Computed values

At the r²SCAN level, Sc₃AuGa₃ (space group Imm2, #44) shows an Au–Ga nearest-neighbor distance of 2.51 Å, a NN Ga–Ga separation of 2.56 Å and a Sc–Ga nearest-neighbor distance of 2.85 Å.
At the r²SCAN level, Ag2Cu3F8 (space group C2/m) shows a Cu–F nearest-neighbor distance of 1.89 Å and an Ag–F nearest-neighbor distance of 2.34 Å.
According to r²SCAN, Y₂Mg₃Co₂ (space group Cmmm, #65) has a NN Co–Co separation of 2.22 Å, an Y–Co nearest-neighbor distance of 2.90 Å, a Mg–Co nearest-neighbor distance of 2.99 Å and a NN Mg–Mg separation of 3.20 Å.
At the r²SCAN+rVV10 level, AlIrBr₆ (space group C2, #5) shows an Ir–Br nearest-neighbor distance of 2.49 Å and an Al–Br nearest-neighbor distance of 2.50 Å.
According to r²SCAN, Y₃NiAl₃Ge₂ (space group P6̄2m, #189) has a Ni–Al nearest-neighbor distance of 2.61 Å, an Al–Ge nearest-neighbor distance of 2.76 Å and an Y–Ni nearest-neighbor distance of 2.80 Å.
At the r²SCAN level, SrAgBiF₆ (space group P4₂nm, #102) shows a Bi–F nearest-neighbor distance of 2.25 Å, an Ag–F nearest-neighbor distance of 2.38 Å and a Sr–F nearest-neighbor distance of 2.40 Å.
At the r²SCAN level, HfZrTiRh (space group Imm2, #44) shows a Ti–Rh nearest-neighbor distance of 2.76 Å, a Hf–Rh nearest-neighbor distance of 2.82 Å and a Zr–Ti nearest-neighbor distance of 2.84 Å.
According to r²SCAN, TiNi₁₂ (space group I4/mmm, #139) has a NN Ni–Ni separation of 2.30 Å and a Ti–Ni nearest-neighbor distance of 2.79 Å.
At the r²SCAN level, η2-CuAl shows a Cu–Al nearest-neighbor distance of 2.38 Å.
At the r²SCAN level, Eu₂O₂(CN₂) (space group P3̄m1, #164) shows a C–N nearest-neighbor distance of 1.23 Å and a Eu–O nearest-neighbor distance of 2.29 Å.
According to r²SCAN+U, Y3MnO6 (space group Cmc21) has a Mn–O nearest-neighbor distance of 1.86 Å and an Y–O nearest-neighbor distance of 2.21 Å.
At the r²SCAN level, Y₃Sc₂Zn₃ (space group Immm, #71) shows a Sc–Zn nearest-neighbor distance of 2.85 Å and an Y–Zn nearest-neighbor distance of 3.08 Å.
At the r²SCAN level, Ra2AgIO6 (space group Fm-3m) shows an I–O nearest-neighbor distance of 1.90 Å, an Ag–O nearest-neighbor distance of 2.39 Å and a Ra–O nearest-neighbor distance of 3.04 Å.
According to r²SCAN+rVV10, C2H7N5O4 (space group P21/c) has a H–N nearest-neighbor distance of 1.01 Å, a C–H nearest-neighbor distance of 1.08 Å, an O–N nearest-neighbor distance of 1.25 Å and a C–N nearest-neighbor distance of 1.32 Å.
At the r²SCAN level, Sr₂Ag₂Ge (space group C2/m, #12) shows an Ag–Ge nearest-neighbor distance of 2.58 Å and a Sr–Ag nearest-neighbor distance of 3.24 Å.
According to r²SCAN+rVV10, Na₂ScPuTe₄ (space group P2/m, #10) has a Sc–Te nearest-neighbor distance of 2.97 Å, a Pu–Te nearest-neighbor distance of 3.11 Å and a Na–Te nearest-neighbor distance of 3.15 Å.